r²SCAN+rVV10 run on La₂S₃ (space group Cmcm, No. 63) finished: theoretical band gap = 1.27 eV; vs measured: La2S3 (phase not stated): band gap = 2.91 eV